Simulation summary

TiMoGe₂Si₂ [Amm2]
functional: r2SCAN meta-GGA
formation energy: -0.26 eV/atom

In₂Ga₂AsSb₃ [Pm]
functional: HISS
hole mass (harmonic mean over directions): 0.091 m_e